Computed values

hybrid DFT (HSE06) gives near-interface O vacancy in HfO2/GaN(0001) (depth 3.9 Å in a-HfO2 from interface 2 with the N face (000-1) of GaN, site with 4 Hf neighbours) (remark: one site in one model; shallow levels aren't counted; the defect moves or rebonds away from this site; a lower structure may be missing) a charge state with the lowest formation energy at every Fermi level in the GaN gap of 2 e.
r²SCAN ΔSCF on r²SCAN+rVV10 geometries predicts that a surface Ta atom (bonded to 10 Ta, and to C of the adsorbate; 0.1 Å above the adsorbate-free surface's top heavy atom; one of 3 alike) beside reacted InMe3 (split into CH3In (on Ta) and 2 × CH3 (on Ta)) on bare Ta(110) (coverage 0.81 per nm²) (remark: its lab check passed, but had no case like this; other products may be lower) has a Ta 4f7/2 BE (vs. E_F, one-point calibration to experiment) of 22.01 eV, a Ta 4f7/2 core-level shift with respect to the substrate line of 0.44 eV, an initial-state part of BE(Ta 4f7/2) − BE(substrate Ta 4f7/2) of 0.54 eV and a final-state (screening) contribution to the Ta 4f7/2 binding energy shift from the substrate line of -0.10 eV.
DFT (r2SCAN) predicts that the complex formed by substitutional S on the As site and substitutional Cu on the Ga site in gallium monoarsenide (charge -1, C3v symmetry, atom: the defect's S, with 1 Cu and 3 Ga as neighbours) has an on-site force constant along the stiffest axis (all other atoms fixed) of 8.00 eV/Å², an intermediate principal value of the onsite force-constant tensor Φ_ii (all other atoms clamped) of 7.99 eV/Å² and a self-force constant along the softest principal axis with the rest of the lattice frozen of 6.91 eV/Å².
rev-vdW-DF2//r²SCAN+rVV10 gives the etch step (*Ge)(*GeH)GeI2 + HI(g) → (*Ge)GeI3 + *GeH2 (HI breaking the Ge-Ge chain bond; once the site has reacted with 1 HI) on Ge(110) with a monolayer of H (one on each outermost Ge atom) (1.36 nm² supercell) (remark: not checked against measurements; other bonds change too) a ΔE (separated reactants → product) of -1.50 eV.
optB88-vdW//rev-vdW-DF2 gives Si2H6* dissociation to 2 SiH3* on Ru(10-15) pre-covered with 5.9 Si atoms/nm² (1.35 nm² surface supercell) (remark: the same calculation in rev-vdW-DF2 missed its lab check on clean surfaces' barriers; an adsorbate has partly split; an adsorbed state may be short-lived; it may split as it lands) an E_TS − E_IS, with the adsorbed reactant as initial state of 0.24 eV.
r²SCAN-D4/SMD//B3LYP-D4 with no outer waters gives the aqueous conversion of [Ca(C2H5O7P2)(H2O)6]⁻ (distorted capped trigonal prismatic, singlet, ligand bound by 1 phosphoryl O, protonated at alcohol O and phosphoryl O) to [Ca(C2H5O7P2)(H2O)4]⁻ (octahedral, singlet, ligand bound by 2 phosphoryl O, protonated at alcohol O and phosphoryl O) (balanced by liquid water; ligand, in any protonation state: 1-hydroxyethane-1,1-diphosphonate) (remark: not checked against measurements) a standard Gibbs energy change (ΔG°, 25 °C) of -15.0 kJ mol⁻¹.
r²SCAN on HSE06 geometries predicts that substitutional N on the O site in zircon-type ZrSiO4 (charge +3, spin 1, about C1 symmetry, nucleus: O with 1 Si at 1.63 Å and 2 Zr at 2.12 to 2.35 Å, 2.7 Å from the atom with the most spin) (remark: this charge is never the stable one; a lower, rearranged state exists) has an eQV_zz/h at the ¹⁷O nucleus of -2.76 MHz and an atomic spin population (Voronoi partitioning) of 0.027 electrons.
PBE0-D4//rev-vdW-DF2 gives solid Pt(C8H11O2)2 (C8H11O2 has SMILES CC(=O)C1=C([O-])CCCC1) (molecular crystal, space group Pbca, 4 formula units per primitive cell, hypothetical packing copied from the Pd analogue) (remark: the same calculation in rev-vdW-DF2 missed its lab check on differences between like compounds) an electronic sublimation energy (no vibrational corrections) of 152.8 kJ mol⁻¹, an approximate solid-to-gas enthalpy change at 298 K (static energy change − 2RT) of 147.9 kJ mol⁻¹ and a change in D4 dispersion energy on sublimation (static, gas minus crystal) of 158.5 kJ mol⁻¹.
r²SCAN ΔSCF gives substitutional Zr on the Cd site in cadmium(II) telluride (charge +2, atom: Te with 1 Zr at 2.78 Å and 3 Cd at 2.98 Å, 2.8 Å from the defect) (remark: such values missed their lab check, which had only other elements) a change in tellurium 3d binding energy from its perfect-crystal value of 0.78 eV, a Te 3d initial-state CLS vs. defect-free bulk of 0.76 eV and a core-hole screening component of the tellurium 3d XPS chemical shift vs. the defect-free crystal of 0.02 eV.
DFT (r2SCAN) predicts that interstitial hydrogen in amorphous indium silicon oxide (In:Si = 5:1) (H sitting 1.74 Å from the In it is bonded to, first O neighbour of H at 2.79 Å, defect in the -1 charge state) (remark: a learned potential made the glass; this method's wavenumbers just missed their lab check) has a harmonic ν_max of H of 1675 1/cm and a Bader charge of the hydrogen atom of -0.36 e.
DD-PBE0 predicts that a-In-Ga-Zn-O (In:Ga:Zn = 10:1:1) containing an H_i defect (177-atom cell, configuration 2, Fermi energy at the conduction band edge, ½H2 reference) (remark: a learned potential made the glass; the activation energy is too high, to judge by measurements) has a formation plus migration energy for long-range diffusion, from the lowest-energy site, charge state +1 of 0.01 eV.
HSE06 ΔSCF on r²SCAN geometries gives an O atom (of a hydroxyl; neighbours Ga at 1.84 Å (which has 4 O), Ga at 1.92 Å (5 O); H at 0.993 Å; 0.99 Å from the defect) at interstitial H (charge +1; as a hydroxyl; nearest metals Ga at 2.3 Å, Ga at 2.4 Å, Ga at 2.6 Å, Ga at 3.3 Å and Ga at 3.3 Å) in amorphous GaZnO_x (Ga/Zn = 2/1) (remark: a learned potential made the glass; without the cell's charged background, about 0.2 eV higher per unit of positive charge) a core-electron binding energy shift ΔCEBE of O 1s from the O mean in the defect-free film of 1.24 eV.
DFT (r2SCAN) predicts that an O atom (bonded to 2 In and 2 Ga; 3.76 Å from the defect) at interstitial H (charge +1; as a hydroxyl; nearest metals Ga at 2.3 Å, Ga at 2.4 Å, In at 2.8 Å, Ga at 3.0 Å and Ga at 3.0 Å) in amorphous InGaO_x (In/Ga = 1/2) (remark: not checked against measurements; a learned potential made the glass; without the cell's charged background, about 0.2 eV higher per unit of positive charge; with the core hole its sign may differ) has an initial-state O 1s core-level binding energy shift relative to the O average in the defect-free film of -0.08 eV and an O 1s BE shift (initial state only, same atom, defective minus pristine) of 0.19 eV.
LAK on r²SCAN geometries gives GaAs (F-43m) with Tl on 3.12% of the Ga sites (6.9×10²⁰ cm⁻³) (periodic array of neutral dopants, at the undoped r2SCAN lattice, no spin-orbit coupling) (remark: not checked against measurements) a CB group velocity divided by that of the pristine host, corrected for supercell folding and taken at the level one electron per impurity atom would reach of 0.99, a conduction-band unfolding weight at the nominal Fermi energy for one electron per impurity of 97 %, a fraction of conduction-band weight on thallium at the level one electron per dopant would fill to of 4.4 % and a wavefunction weight of the undoped conduction band on the replaced atom, at the nominal Fermi level for one electron per impurity atom of 1.9 %.
PBEsol on HSE06 geometries predicts that Hf on Y's site in cubic Y2O3 (Ia-3) (charge 0, spin 1/2, on the Y site with 6 O at a mean 2.28 Å, about C1 symmetry, nucleus: Hf with 6 O at 2.06 to 2.14 Å, part of the defect, 3.5 Å from the atom with the most spin) has an atomic spin population (Voronoi partitioning) of 0.006 electrons.
optB88-vdW//rev-vdW-DF2 predicts that the reaction SiCl3N(C(CH3)(NCH3))(CH3)* → SiCl2N(C(CH3)(NCH3))(CH3)* + Cl* on Co/Si-terminated CoSi2(110) (remark: not checked against measurements; a lower, chelated state may have been missed) has a ΔE_rxn (species adsorbed separately) of -1.35 eV.
r²SCAN+rVV10 predicts that a CuInP2S6-type monolayer of AgBiP2Se6 in its polar form (the polar form is taken with its dipole pointing up, in an applied vertical field D/ε0, positive upward, atoms held fixed) (remark: not checked against measurements) has an out-of-plane electronic sheet polarizability divided by ε_0 (slope of the potential step as a function of field) of 5.57 Å.
optB88-vdW//rev-vdW-DF2 predicts that the step AlH2* + CuI* → AlH2I* + Cu* on the η2-CuAl(001) surface terminated by Al/Cu (setting b < c < a) (remark: this method puts whole depositions too far uphill) has a ΔE_rxn (species adsorbed separately) of 0.37 eV.
ωB97M-V/SMD//B3LYP-D4 gives the fourth intermediate in the aqueous cleavage of the W-O bond of WO2(OH)-OWO2OH (a cluster model of WO3) by H2O2 (keeping its O-O bond) (3 further explicit waters, etchant at 1 mol/L, a path on which the metal first binds the new group; at this point: with the bond whole and a new group other than water on the metal) a W-O Wiberg bond order (bond to the leaving group) of 0.21, an IAO partial charge of the central W of 2.13 e and an IAO charge q(O) of the leaving atom of -0.83 e.
hybrid DFT (HSE06) gives substitutional Sc on the Zr site in monoclinic zirconium(IV) oxide (P21/c) (spin magnetic moments of 2 and 1 μB in charge states +1 and 0, respectively, metastable in charge state 0) (remark: the same atoms are lower as another defect; from an extrapolated curve; such values missed their lab check) a lattice relaxation energy in charge state +1, starting from the relaxed structure of charge state 0 of 1.08 eV and a Huang–Rhys factor in charge state +1, starting from the geometry of charge state 0 of 29.
HSE06 on r²SCAN geometries predicts that a Zn atom (bonded to 5 O at 1.91 to 2.37 Å) in amorphous In-Ga-Zn oxide (In:Ga:Zn = 4:1:1) (defect-free, quenched sample 5) (remark: such values missed their lab check; a learned potential made the glass) has a ⁶⁷Zn quadrupolar coupling constant C_Q of -22.6 MHz.
hybrid DFT (HSE06) predicts that Fe on La's site in hexagonal La2O3 (P-3m1) (net spin 7 μB at charge +2 and 6 μB at charge +1) (remark: one vibration describes it poorly; from an extrapolated curve; such values missed their lab check) has a Huang–Rhys factor in charge state +2, starting from the geometry of charge state +1 of 52.
r²SCAN molecular dynamics gives the Si knock-on in trisilicon tetranitride (β-Si3N4 lattice, 4 N nearest neighbours, 182-atom supercell, 0 K, displacement direction [-0.54 0.06 0.49 -1], 34° from the closest bond direction, line passing 0.3 Å from the Si atom 3.0 Å ahead) a max. KE of any other atom (E_PKA = 88.7 eV) of 19.4 eV, a max. KE of any other atom (E_PKA = 97.2 eV) of 22.3 eV and a max. KE of any other atom (E_PKA = 106 eV) of 25.2 eV.
r²SCAN with HSE06 band edges predicts that substitutional Li on the Al site in Al7BN8 (Cm) (chemically ordered alloy, 4b position with a first shell of 4 N at a mean radius of 1.90 Å, each μ fixed at its elemental-phase value) (remark: a lower state may be missing; not checked against measurements) has an energy of defect formation with the Fermi level at the gap centre of 3.42 eV and a stable charge state q at midgap E_F of -2 e.
hybrid DFT (HSE06) gives substitutional Br on the F site in orthorhombic yttrium(III) fluoride (Pnma) (at the 4c lattice site, which has 3 yttrium and 8 fluorine atoms as neighbours (mean distance 2.63 Å)) (remark: a further charge may be stable; the carriers may be the host's own; a charge may not be stable) a highest thermodynamically stable charge state of 4 e and a minimum stable charge state of -4 e.
r²SCAN ΔSCF on HSE06 geometries gives an O atom (bonded to 1 Si at 1.60 Å and 1 Ga at 1.80 Å with an angle of 118°; 5.2 Å from the defect's centre; 1.1 Å into the amorphous SiO2 from the interface at the Ga face (0001) of GaN) at an O vacancy with added H (charge -1; 0.9 Å into the amorphous SiO2 from the interface at the Ga face (0001) of GaN) in a stack of SiO2 on polar GaN surfaces (remark: atoms' shifts narrowly missed their lab check; one small model of the interface; atoms move off their sites) a ΔBE(O 1s) vs. the interior mean of defect-free amorphous SiO2 of -1.82 eV.
CCSD(T)//ωB97X-D3(BJ) predicts that the gas-phase ion-pair formation e⁻ + Al(EtCp)Me2 → Al(EtCp)Me⁺ + CH3⁻ + e⁻ (remark: not checked against measurements) has a thermodynamic energy threshold E_thr at 0 K of 8.17 eV.
rev-vdW-DF2 gives Ni(CH2CHCH2)2* dissociation to Ni(CH2CHCH2)(CH2CHCH)* and H* on the Ni/Si-terminated NiSi(111) surface at a preadsorbed CH3 coverage of 5.2 nm⁻² (1.16 nm² surface supercell) (remark: this method missed its lab check on clean surfaces' barriers; the surface itself rearranges; the layer rearranges into a higher form than its reference, and a lower one may exist) an E_TS − E_IS, with the adsorbed reactant as initial state of 1.42 eV and an E_a,app (from the gas-phase reactant) of 0.94 eV.
transition-state theory on rev-vdW-DF2//r²SCAN+rVV10 gives the reaction La-O-H* + LaCp3 → La-O-La(C5H5)2* + CpH (next cycle's ligand exchange; following O-H* + LaCp3 → O-La(C5H5)2* + CpH and then O-La(C5H5)2* + H2O → O-La(C5H5)(OH)* + CpH and then O-La(C5H5)(OH)* + H2O → O-La(OH)2* + CpH; the grafted La is bonded to two O and two OH of the surface) on α-cristobalite SiO2(101) slab with 4.9 single Si–OH groups per square nanometer of surface (1.63 nm² surface cell) (remark: r2SCAN+rVV10 missed its lab check on barriers; a higher saddle may lie on the way; the reference surface relaxed to a lower form; the starting fragment isn't quite the equation's) a log10 of the first-order rate constant in s⁻¹ for barrier crossing from the adsorbed state at 100 °C of 3.7, a log10 of the first-order rate constant in s⁻¹ for barrier crossing from the adsorbed state at 200 °C of 5.7, a log10 of the first-order rate constant in s⁻¹ for barrier crossing from the adsorbed state at 300 °C of 6.9 and a log10 of the first-order rate constant in s⁻¹ for barrier crossing from the adsorbed state at 400 °C of 7.9.
DFT (r2SCAN) predicts that an O atom (bonded to 3 Ga; 2.57 Å from the defect) at an O vacancy holding one H (charge -1; as H on metal; the missing O was bonded to 2 Ga and 1 Zn; nearest metals Ga at 1.4 Å, Ga at 1.8 Å, Zn at 2.8 Å, Ga at 3.2 Å and Ga at 3.3 Å) in amorphous Ga-Zn oxide (Ga:Zn = 5:1) (remark: such values missed their lab check; a learned potential made the glass; metals trap two of the electrons) has a ¹⁷O quadrupolar coupling constant C_Q of 6.44 MHz and an asymmetry parameter η of the electric field gradient tensor of 0.07.
RPBE predicts that an Au monomer at a close-packed step on Pt(100) (remark: the same calculation in r2SCAN+rVV10 missed its lab check on metal adatoms) has an adsorption energy of the adatom attached to the step from the lower terrace, free-atom reference (negative = bound) of -2.720 eV.
r²SCAN-D4//ωB97X-D3(BJ) gives the gas-phase abstraction reaction between Rh(Me-amd)(CO)2 and oxygen atoms producing Rh(CH3NC(CH2)NCH3)(CO)2 plus OH (Me-amd: N,N'-dimethylacetamidinate) (remark: the same calculation in ωB97M-V missed its lab check on activation energies; the saddle lies below the separated products) an enthalpic barrier at 298 K from infinitely separated reactants along the triplet reaction path of -79.1 kJ mol⁻¹.